Calculated properties

Task: estimate the DFT (r2SCAN) result for cubic N1 Pd1 Ti3 (No. 221).
Answer: volume-normalized absorption cross section of a small nanosphere in water (400–700 nm) 14 μm²/μm³ and volume-normalized absorption cross section of a small nanosphere in water (700–1350 nm) 4.1 μm²/μm³

Task: estimate the DFT (r2SCAN) result for YScPdGa (Amm2).
Answer: real part of the dielectric function at 633 nm -2.4 and ε<sub>2</sub> at 633 nm 18

Q: What does r²SCAN+rVV10 give for C22H18N2O4 (P-1)?
A: The electron effective mass is 8.70 m₀.

Q: What does r²SCAN+U+rVV10 give for C4H8CrO5 (C2/c)?
A: The energy offset ΔE to the next same-spin valence band is 0.00 eV.

Q: What does DFT (r2SCAN) give for cubic Fe1 In1 Rh2 (No. 225)?
A: The net spin moment is 1.13 Bohr magnetons per atom.

Task: estimate the DFT (r2SCAN) result for orthorhombic Yb1 Zn2 (No. 74).
Answer: volume-normalized absorption cross section of a small nanosphere in water (400–700 nm) 22 μm²/μm³ and volume-normalized absorption cross section of a small nanosphere in water (700–1350 nm) 4.1 μm²/μm³

Task: estimate the r²SCAN+rVV10 shifted to the HSE06 gap result for monoclinic C<sub>14</sub>H<sub>12</sub>CdO<sub>8</sub>S (No. 13).
Answer: threshold energy for direct absorption of 1 per micrometer 4.40 eV, computed onset energy in excess of the band gap E<sub>g</sub> 0.00 eV, threshold energy for direct absorption of 10 per micrometer 4.43 eV, 589 nm absorption coefficient due to k-conserving transitions 0.00 per μm and theoretical maximum power conversion efficiency of a 0.5 μm thick solar cell from direct absorption 0.0 %

Q: What does r²SCAN+rVV10 give for rhombohedral Br2 Eu1 Hg1 (No. 166)?
A: The hole effective mass in the ab plane is 12 m₀.

Task: estimate the DFT (r2SCAN) result for tetragonal La1 P3 Ru4 (No. 123).
Answer: nearest-neighbour Ru–P distance 2.28 Å and nearest-neighbour La–P distance 3.23 Å

Task: estimate the DFT (r2SCAN) result for orthorhombic Ba5 F2 Hf1 N4 (No. 38).
Answer: electron effective mass 0.62 m₀

Task: estimate the r²SCAN+U+rVV10 result for monoclinic Br12 Cu5 Rh1 (No. 12).
Answer: current spin polarization -100 %

Q: What does r²SCAN+rVV10 give for triclinic C<sub>7</sub>H<sub>6</sub>CuIN<sub>4</sub> (No. 2)?
A: The VB1–VB2 splitting is 0.04 eV.